Computed values

PBEsol ΔSCF on r²SCAN+rVV10 geometries run on pristine molybdenum (110) substrate, C atom (in C4H11NSi; bonded to 3 H and C) of reacted SiH3(NEt2) (split into C4H11NSi (on Mo) and 2 × H (on Mo)), at a coverage of 0.89/nm² (remark: its lab check passed, but had no case like this; other products may be lower; the hole is probably overscreened in this small cell; a charge-transfer final state, so the main line may lie higher) finished: C 1s binding energy (referenced to the Fermi level, calibrated to one measured line) = 285.57 eV
PBEsol ΔSCF on r²SCAN+rVV10 geometries run on hydroxylated monoclinic ZrO2(-111), with 4.5 bridging OH per nm², C atom (bonded to 3 H and S) of intact adsorbed MeSH, coverage 0.75 per nm² (remark: its lab check passed, but had no case like this; at best metastable, as a reacted form is lower) finished: C 1s binding energy (referenced to the vacuum level of the adsorbate-free surface, calibrated to one measured line) = 290.46 eV
PBEsol ΔSCF on r²SCAN+rVV10 geometries run on β-Si3N4(0001) surface with 6.0 NH2 and 6.0 NH groups per nm², C atom (in a molecule with no bond to the surface; bonded to 3 H and C; one of 4 alike) of intact adsorbed SiH2(NEt2)2, at a coverage of 0.67/nm² (remark: its lab check passed, but had no case like this) finished: C 1s binding energy (referenced to the vacuum level of the adsorbate-free surface, calibrated to one measured line) = 289.24 eV
PBEsol ΔSCF on r²SCAN+rVV10 geometries run on pristine platinum (111) substrate, C atom (bonded to 2 H, O and C) of intact adsorbed EtOH, at a coverage of 0.94/nm² finished: C 1s binding energy (referenced to the Fermi level, calibrated to one measured line) = 285.64 eV
r²SCAN ΔSCF on r²SCAN+rVV10 geometries run on bare hexagonal La2O3(0001), C atom (in C5H7O2; bonded to O and 2 C; one of 2 alike) of reacted acetylacetone (enol) (split into C5H7O2 (on La) and H (on O)), coverage 0.83 per nm² (remark: its lab check passed, but had no case like this; other products may be lower; a little less sure, as it converged slowly) finished: C 1s binding energy (referenced to the vacuum level of the adsorbate-free surface, calibrated to one measured line) = 291.69 eV
PBEsol ΔSCF on r²SCAN+rVV10 geometries run on hydroxylated α-Al2O3(0001), with 5.1 terminal OH and 5.1 bridging OH per nm², C atom (in C9H17N2Zr; bonded to H, 2 C and Zr; one of 5 alike) of the adsorbed product of the step O-H* + ZrCp(NMe2)3 → O-Zr(C5H5)(NMe2)2* + HNMe2, coverage 0.73 per nm² (remark: its lab check passed, but had no case like this; the product may have lower forms) finished: C 1s binding energy (referenced to the vacuum level of the adsorbate-free surface, calibrated to one measured line) = 290.57 eV
PBEsol ΔSCF on r²SCAN+rVV10 geometries run on TaN(100) (cubic, clean, distorted), C atom (bonded to 3 C) of intact adsorbed Ru(EtCp)2, at a coverage of 0.65/nm² (remark: its lab check passed, but had no case like this; the thin slab distorts; the surface is metastable, as it has a lower form; a lower magnetic state wasn't used; partly dissociated, with a bond stretched by over 18%; the slab is probably too thin, so it may be 0.4 eV off; a bond of the surface opens) finished: C 1s binding energy (referenced to the Fermi level, calibrated to one measured line) = 284.28 eV
HSE06 ΔSCF on r²SCAN+rVV10 geometries run on bare Ge(100) in the p(2×2) buckled-dimer reconstruction, C atom (in C6H18N3Ti; bonded to 3 H and N; one of 6 alike) of the adsorbed product of the step Ti(NMe2)4 → Ti(NMe2)3* + NMe2*, at a coverage of 0.78/nm² (remark: its lab check passed, but had no case like this; the product may have lower forms) finished: C 1s binding energy (referenced to the vacuum level of the adsorbate-free surface, calibrated to one measured line) = 290.63 eV
PBEsol ΔSCF on r²SCAN+rVV10 geometries run on hydroxyl-covered monoclinic HfO2(001) with a bridging OH density of 7.6 × 10¹⁴ cm⁻², C atom (in CH3AlCl; bonded to 3 H and Al) of the adsorbed product of the step O-H* + AlMe2Cl → O-AlMeCl* + CH4, at a coverage of 0.95/nm² (remark: its lab check passed, but had no case like this; the product may have lower forms) finished: C 1s binding energy (referenced to the vacuum level of the adsorbate-free surface, calibrated to one measured line) = 288.17 eV
RPBE ΔSCF on r²SCAN+rVV10 geometries run on pristine copper (100) substrate, C atom (in CH3In; bonded to 3 H and In) of reacted InMe3 (split into CH3In (on Cu) and 2 × CH3 (on Cu)), at a coverage of 0.99/nm² (remark: its lab check passed, but had no case like this; other products may be lower; a charge-transfer final state, so the main line may lie higher) finished: C 1s binding energy (referenced to the Fermi level, calibrated to one measured line) = 283.91 eV
r²SCAN ΔSCF on r²SCAN+rVV10 geometries run on bare Ni(111), C atom (in CO; bonded to O, and to 3 Ni of the surface) of the adsorbed product of the step CoCp(CO)2 → Co(C5H5)(CO)* + CO*, coverage 1.20 per nm² (remark: its lab check passed, but had no case like this; the product may have lower forms) finished: C 1s binding energy (referenced to the Fermi level, calibrated to one measured line) = 285.27 eV
PBEsol ΔSCF on r²SCAN+rVV10 geometries run on a-InGaZnO4 functionalized with OH at 6.9 groups/nm², C atom (in C12H33HfN4; bonded to 3 H and N; one of 4 alike) of reacted Hf(NEtMe)4 (turned into C12H33HfN4 (with H from the slab, on Ga and O)), at a coverage of 0.43/nm² (remark: its lab check passed, but had no case like this; one small patch, and a learned potential made the glass; the surface is metastable, as it has a lower form; other products may be lower) finished: C 1s binding energy (referenced to the vacuum level of the adsorbate-free surface, calibrated to one measured line) = 290.02 eV
RPBE ΔSCF on r²SCAN+rVV10 geometries run on pristine tungsten (110) substrate, C atom (bonded to O and Ru, and to 2 W of the surface) of intact adsorbed RuCpEt(CO)2, at a coverage of 0.88/nm² (remark: its lab check passed, but had no case like this) finished: C 1s binding energy (referenced to the Fermi level, calibrated to one measured line) = 284.70 eV
PBEsol ΔSCF on r²SCAN+rVV10 geometries run on bare zinc-blende ZnS(110), C atom (bonded to 2 H, O and C) of intact adsorbed EtOH, at a coverage of 0.82/nm² (remark: its lab check passed, but had no case like this) finished: C 1s binding energy (referenced to the vacuum level of the adsorbate-free surface, calibrated to one measured line) = 291.95 eV
HSE06 ΔSCF on r²SCAN+rVV10 geometries run on bare anatase-phase TiO2 (101) substrate, C atom (bonded to 3 H and C) of intact adsorbed EtOH, at a coverage of 0.86/nm² finished: C 1s binding energy (referenced to the vacuum level of the adsorbate-free surface, calibrated to one measured line) = 290.46 eV
PBEsol ΔSCF on r²SCAN+rVV10 geometries run on α-cristobalite SiO2(101) with 4.9 single silanols per nm², C atom (in C8H17N2Ni; bonded to 3 H and C; 1.1 Å above the adsorbate-free surface's top heavy atom) of the adsorbed product of the step O-H* + Ni(iPr-amd)2 → O-Ni(iPr-amd)* + HiPr-amd (iPr-amd = N,N'-diisopropylacetamidinato), coverage 0.61 per nm² (remark: its lab check passed, but had no case like this; the product may have lower forms) finished: C 1s binding energy (referenced to the vacuum level of the adsorbate-free surface, calibrated to one measured line) = 289.87 eV
r²SCAN ΔSCF on r²SCAN+rVV10 geometries run on pristine rhodium (111) substrate, C atom (in C2H6N; bonded to 3 H and N; one of 2 alike) of the adsorbed product of the step SiMe3(NMe2) → SiMe3* + NMe2*, at a coverage of 1.01/nm² (remark: its lab check passed, but had no case like this; the product may have lower forms) finished: C 1s binding energy (referenced to the Fermi level, calibrated to one measured line) = 285.04 eV
r²SCAN ΔSCF on r²SCAN+rVV10 geometries run on clean GaAs(110), C atom (bonded to 3 H and Si; one of 6 alike) of intact adsorbed SiMe3(NHSiMe3), at a coverage of 0.74/nm² (remark: its lab check passed, but had no case like this) finished: C 1s binding energy (referenced to the vacuum level of the adsorbate-free surface, calibrated to one measured line) = 289.66 eV
r²SCAN ΔSCF on r²SCAN+rVV10 geometries run on bare TiN(100), C atom (bonded to H, 2 C and Ru; one of 5 alike) of intact adsorbed RuCpEt(CO)2, coverage 0.86 per nm² (remark: its lab check passed, but had no case like this; the hole is probably overscreened in this small cell; a charge-transfer final state, so the main line may lie higher) finished: C 1s binding energy (referenced to the Fermi level, calibrated to one measured line) = 285.60 eV
r²SCAN ΔSCF on r²SCAN+rVV10 geometries run on pristine tantalum (110) substrate, C atom (in C6H18N3Si; bonded to 3 H and N; 3.9 Å above the adsorbate-free surface's top heavy atom) of reacted SiH(NMe2)3 (split into C6H18N3Si (on Ta) and H (on Ta)), at a coverage of 0.81/nm² (remark: its lab check passed, but had no case like this; other products may be lower) finished: C 1s binding energy (referenced to the Fermi level, calibrated to one measured line) = 285.69 eV
RPBE ΔSCF on r²SCAN+rVV10 geometries run on bare CoSi2(111), ending in a Si-Co-Si trilayer, C atom (bonded to 3 H and O; one of 4 alike) of intact adsorbed Ti(OMe)4, coverage 0.91 per nm² (remark: its lab check passed, but had no case like this) finished: C 1s binding energy (referenced to the Fermi level, calibrated to one measured line) = 286.51 eV
PBEsol ΔSCF on r²SCAN+rVV10 geometries run on hydroxylated bixbyite In2O3(111) substrate with 3.4 × 10¹⁴ bridging OH groups/cm², C atom (in C2H6GaO; bonded to 2 H, C and Ga) of the adsorbed product of the step O-GaEt2* + H2O → O-GaEt(OH)* + C2H6 (earlier: GaEt3 binds at O-H and loses Et as C2H6), at a coverage of 0.56/nm² (remark: its lab check passed, but had no case like this; the product may have lower forms) finished: C 1s binding energy (referenced to the vacuum level of the adsorbate-free surface, calibrated to one measured line) = 288.54 eV
HSE06 ΔSCF on r²SCAN+rVV10 geometries run on wurtzite ZnO(10-10) hydroxylated to 3.0 terminal and 3.0 bridging OH plus 3.0 adsorbed H2O per nm², C atom (in C2H3O2; bonded to 3 H and C) of reacted acetic acid (split into C2H3O2 (on Zn) and H (on O)), at a coverage of 0.75/nm² (remark: other products may be lower) finished: C 1s binding energy (referenced to the vacuum level of the adsorbate-free surface, calibrated to one measured line) = 290.26 eV
PBEsol ΔSCF on r²SCAN+rVV10 geometries run on clean (010) face of orthorhombic NiSi (Pnma, shortest axis b), C atom (bonded to 3 H and C) of intact adsorbed BuSH, at a coverage of 0.89/nm² (remark: its lab check passed, but had no case like this; the thin slab distorts; the surface is metastable, as it has a lower form; at best metastable, as a reacted form is lower; the hole is probably overscreened in this small cell) finished: C 1s binding energy (referenced to the Fermi level, calibrated to one measured line) = 284.69 eV
PBEsol ΔSCF on r²SCAN+rVV10 geometries run on bare β-Ga2O3(010), C atom (bonded to 3 H and C) of intact adsorbed EtOH, coverage 0.73 per nm² (remark: its lab check passed, but had no case like this; the surface is metastable, as it has a lower form) finished: C 1s binding energy (referenced to the vacuum level of the adsorbate-free surface, calibrated to one measured line) = 290.80 eV
RPBE ΔSCF on r²SCAN+rVV10 geometries run on pristine iridium (111) substrate, C atom (bonded to 3 H and C; one of 9 alike) of intact adsorbed Ta(NtBu)(NEt2)3, at a coverage of 0.63/nm² (remark: its lab check passed, but had no case like this; a charge-transfer final state, so the main line may lie higher) finished: C 1s binding energy (referenced to the Fermi level, calibrated to one measured line) = 284.79 eV
r²SCAN ΔSCF on r²SCAN+rVV10 geometries run on H-covered Ru(0001) (θ = 1 ML, fcc sites), C atom (in a molecule with no bond to the surface; bonded to 3 H and C; one of 3 alike) of intact adsorbed AlEt3, at a coverage of 0.99/nm² (remark: its lab check passed, but had no case like this) finished: C 1s binding energy (referenced to the Fermi level, calibrated to one measured line) = 283.77 eV
PBEsol ΔSCF on r²SCAN+rVV10 geometries run on bare Co(0001), C atom (bonded to 2 O and C) of intact adsorbed EtCOOH, coverage 1.19 per nm² (remark: its lab check passed, but had no case like this) finished: C 1s binding energy (referenced to the Fermi level, calibrated to one measured line) = 287.45 eV
HSE06 ΔSCF on r²SCAN+rVV10 geometries run on fluorinated bixbyite-type Y2O3(111) with 3.1 F atoms/nm² in bridge sites, C atom (in C3H9Si; bonded to 3 H and Si; C-Si 1.87 Å; one of 2 alike) of reacted SiMe3Cl (split into C3H9Si (on O) and Cl (on Y)), at a coverage of 0.52/nm² (remark: its lab check passed, but had no case like this; other products may be lower) finished: C 1s binding energy (referenced to the vacuum level of the adsorbate-free surface, calibrated to one measured line) = 289.44 eV
PBEsol ΔSCF on r²SCAN+rVV10 geometries run on clean p(2×2)-reconstructed Si0.5Ge0.5(100) surface with asymmetric dimers, C atom (in C5MoO5; bonded to O and Mo; one of 5 alike) of reacted Mo(CO)6 (split into C5MoO5 (on Ge and Si) and CO (on Si)), at a coverage of 0.82/nm² (remark: its lab check passed, but had no case like this; one random arrangement of the alloy; other products may be lower; less sure, as electrons probably drifted into a level that the hole pulls down) finished: C 1s binding energy (referenced to the vacuum level of the adsorbate-free surface, calibrated to one measured line) = 291.50 eV
HSE06 ΔSCF on r²SCAN+rVV10 geometries run on clean Cu2O(111), C atom (in C6H16NSi; bonded to H, N and 2 C; one of 2 alike) of reacted SiH3(NiPr2) (split into C6H16NSi (on Cu and O) and H (on Cu)), at a coverage of 0.81/nm² (remark: its lab check passed, but had no case like this; another termination may be more stable; the surface is metastable, as it has a lower form; includes a rearrangement of the slab; other products may be lower; less sure, as electrons probably drifted into a level that the hole pulls down) finished: C 1s binding energy (referenced to the vacuum level of the adsorbate-free surface, calibrated to one measured line) = 291.55 eV